{"compound": "Si2H6 adsorbed on monolayer WS2 (freestanding)", "system": "non-dissociative adsorption, θ = 0.72 nm⁻²", "method": "ωB97M-V//r2SCAN+rVV10", "remark": "not checked against measurements", "adsorption energy (negative if bound) [eV]": -0.38}
{"compound": "MgCp2 adsorbed on bare In0.5Ga0.5As(110)", "system": "coverage 0.69 per nm², intact", "method": "RPBE-D3//r2SCAN+rVV10", "remark": "the same calculation in r2SCAN+rVV10 missed its lab check; partly dissociated, with a bond stretched by over 18%; the alloy is an ordered stand-in", "adsorption energy (negative if bound) [eV]": -0.94}
{"compound": "MoOCl4 adsorbed on the clean, buckled-dimer Ge(100)-p(2×2) surface", "system": "non-dissociative adsorption, θ = 0.78 nm⁻²", "method": "ωB97M-V//r2SCAN+rVV10", "remark": "the same calculation in r2SCAN+rVV10 missed its lab check; at best metastable, as a reacted form is lower in r2SCAN+rVV10", "adsorption energy (negative if bound) [eV]": -3.82}
{"compound": "SiH3N(CH3)2 on Si-terminated tetragonal WSi2(112) in the presence of preadsorbed oxygen (12.9 × 10¹⁴ atoms/cm²)", "system": "surface cell area 1.24 nm²", "method": "RPBE//rev-vdW-DF2", "remark": "the same calculation in rev-vdW-DF2 missed its lab check on clean surfaces; the surface itself rearranges; may include a further rebuilding of the surface", "adsorption energy E_ads (negative = bound) [eV]": -0.14, "ΔE_ads relative to the clean surface (positive = weaker adsorption) [eV]": 0.10}
{"compound": "CF4* on bixbyite In2O3(111) fluorinated with 3.4 bridging F per nm²", "system": "non-dissociative adsorption, θ = 0.56 nm⁻²", "method": "HSE06-D3//r2SCAN+rVV10", "remark": "not checked against measurements", "adsorption energy (negative if bound) [eV]": -0.27}
{"compound": "CH3CH(CH3)OH adsorbed on Ir(111) precovered with 1.9 (Cp) per nm²", "system": "1.61 nm² cell", "method": "RPBE//rev-vdW-DF2", "remark": "the same calculation in rev-vdW-DF2 missed its lab check on clean surfaces; the layer has a lower arrangement that the search missed", "adsorption energy E_ads (negative = bound) [eV]": 0.37}
{"compound": "ZnEt2 adsorbed on fluorinated α-Al2O3(1-102), with 8.2 terminal F and 8.2 bridging F per nm²", "system": "non-dissociative adsorption, θ = 0.82 nm⁻²", "method": "ωB97M-V//r2SCAN+rVV10", "remark": "not checked against measurements; the surface is metastable, as it has a lower form; at best metastable, as a reacted form is lower in r2SCAN+rVV10", "adsorption energy (negative if bound) [eV]": -0.52}
{"compound": "SiH3Cl adsorbed on Si-terminated NbSi2(10-12) precovered with 7.8 CH3 per nm²", "system": "1.53 nm² cell", "method": "RPBE//rev-vdW-DF2", "remark": "the same calculation in rev-vdW-DF2 missed its lab check on clean surfaces; the surface itself rearranges; the layer rearranges into a higher form than its reference, and a lower one may exist; may include a further rebuilding of the surface", "adsorption energy E_ads (negative = bound) [eV]": 0.66}
{"compound": "Rh(EtCp)(chd) adsorbed on Rh(211) precovered with 1.1 (EtCp) per nm²", "system": "1.78 nm² cell, chd: 1,3-cyclohexadiene", "method": "rev-vdW-DF2", "remark": "this method missed its lab check on clean surfaces; an adsorbate's ring lies on the surface, and has nearly left its metal", "adsorption energy E_ads (negative = bound) [eV]": -3.24, "ΔE_ads relative to the clean surface (positive = weaker adsorption) [eV]": 0.39}
{"compound": "RuCp2 adsorbed on Al-terminated RuAl(100) precovered with 6.2 CH3 per nm²", "system": "surface cell area 1.61 nm²", "method": "r2SCAN+rVV10//rev-vdW-DF2", "remark": "the same calculation in rev-vdW-DF2 missed its lab check on clean surfaces", "adsorption energy E_ads (negative = bound) [eV]": -0.83, "ΔE_ads relative to the clean surface (positive = weaker adsorption) [eV]": -0.24}
{"compound": "atomic fluorine adsorbed on platinum (111)", "method": "r2SCAN+rVV10//rev-vdW-DF2", "remark": "the same calculation in rev-vdW-DF2 missed its lab check", "adsorption energy E_ads (negative = bound) [eV]": -3.01, "formation energy ΔE_f with respect to gaseous HF and H2 [eV]": 0.66}
{"compound": "CF2 adsorbed on amorphous Ta2O5 with 4.7 OH per nm²", "system": "coverage 0.79 per nm², intact", "method": "r2SCAN+rVV10", "remark": "not checked against measurements; one small patch, and a learned potential made the glass; the surface is metastable, as it has a lower form; at best metastable, as a reacted form is lower in r2SCAN+rVV10; a bond of the surface opens", "adsorption energy (negative if bound) [eV]": -1.42}
{"compound": "OH adsorbed on hydroxylated tetragonal SrTiO3(001), SrO-ended, with 3.3 OH that bridge two Sr and 3.3 lattice OH per nm²", "system": "coverage 0.83 per nm², intact", "method": "r2SCAN+rVV10", "remark": "not checked against measurements; the real surface's reconstruction is left out; the surface is metastable, as it has a lower form", "adsorption energy (negative if bound) [eV]": -1.52}
{"compound": "Si2Cl6 on Si-terminated TaSi2(10-12) with a preadsorbed N(CH3)2 density of 2.6 × 10¹⁴ cm⁻²", "system": "surface cell area 1.53 nm²", "method": "r2SCAN+rVV10//rev-vdW-DF2", "remark": "the same calculation in rev-vdW-DF2 missed its lab check on clean surfaces", "adsorption energy E_ads (negative = bound) [eV]": -0.68, "ΔE_ads relative to the clean surface (positive = weaker adsorption) [eV]": -0.14}
{"compound": "WCl5 on clean monoclinic HfO2(001)", "system": "non-dissociative adsorption, θ = 0.95 nm⁻²", "method": "rev-vdW-DF2//r2SCAN+rVV10", "remark": "not checked against measurements; the surface is metastable, as it has a lower form; at best metastable, as a reacted form is lower in r2SCAN+rVV10", "adsorption energy (negative if bound) [eV]": -3.19}
{"compound": "Mo(CO)6 adsorbed on bare hexagonal La2O3(0001)", "system": "coverage 0.83 per nm², intact", "method": "RPBE-D3//r2SCAN+rVV10", "remark": "not checked against measurements; a bond of the surface opens", "adsorption energy (negative if bound) [eV]": -0.27}
{"compound": "SiH4 adsorbate on the Si-terminated (011) surface of IrSi (axis setting b < a < c) precovered with 5.1 F atoms per nm²", "system": "surface cell area 1.57 nm²", "method": "optB88-vdW//rev-vdW-DF2", "remark": "the same calculation in rev-vdW-DF2 missed its lab check on clean surfaces; an adsorbed state may be short-lived; it may split as it lands", "adsorption energy E_ads (negative = bound) [eV]": -0.60}
{"compound": "Mo(CO)6 adsorbed on Si-terminated tetragonal MoSi2(112) precovered with 4.8 CH3 per nm²", "system": "1.65 nm² cell", "method": "r2SCAN+rVV10//rev-vdW-DF2", "remark": "the same calculation in rev-vdW-DF2 missed its lab check on clean surfaces", "adsorption energy E_ads (negative = bound) [eV]": -0.39}
{"compound": "(CH3)3CNH2 on Cp-precovered Ru(0001) (1.9 Cp/nm²)", "system": "surface cell area 1.59 nm²", "method": "RPBE//rev-vdW-DF2", "remark": "the same calculation in rev-vdW-DF2 missed its lab check on clean surfaces", "adsorption energy E_ads (negative = bound) [eV]": 0.19}
{"compound": "hexafluoroacetylacetone in its enol form on a pristine GaAs(110) surface", "system": "non-dissociative adsorption, θ = 0.74 nm⁻²", "method": "ωB97M-V//r2SCAN+rVV10", "remark": "the same calculation in r2SCAN+rVV10 missed its lab check", "adsorption energy (negative if bound) [eV]": -1.19}
{"compound": "SiH2Cl2 on the W-ended clean WC(0001) slab", "system": "non-dissociative adsorption, θ = 1.14 nm⁻²", "method": "r2SCAN+rVV10", "remark": "this method missed its lab check; at best metastable, as a reacted form is lower in r2SCAN+rVV10", "adsorption energy (negative if bound) [eV]": -2.99}
{"compound": "TaCl5 on the bare (110) surface of rutile TiO2", "system": "non-dissociative adsorption, θ = 0.87 nm⁻²", "method": "RPBE-D3//r2SCAN+rVV10", "remark": "not checked against measurements; depends on the slab's thickness; at best metastable, as a reacted form is lower in r2SCAN+rVV10", "adsorption energy (negative if bound) [eV]": -0.72}
{"compound": "adsorbed MoBr4 on Si-terminated Mo3Si(110) carrying 17.7 pre-adsorbed Mo per nm²", "system": "surface cell area 1.35 nm²", "method": "rev-vdW-DF2", "remark": "this method missed its lab check on clean surfaces; an adsorbed state may be short-lived; it may split as it lands", "adsorption energy E_ads (negative = bound) [eV]": -7.42}
{"compound": "Al(C2H5)3 on Al-terminated Al3Ti(110) with a preadsorbed N(CH3)2 density of 2.9 × 10¹⁴ cm⁻²", "system": "surface cell area 1.4 nm²", "method": "optB88-vdW//rev-vdW-DF2", "remark": "the same calculation in rev-vdW-DF2 missed its lab check on clean surfaces; it may split as it lands", "adsorption energy E_ads (negative = bound) [eV]": -0.96}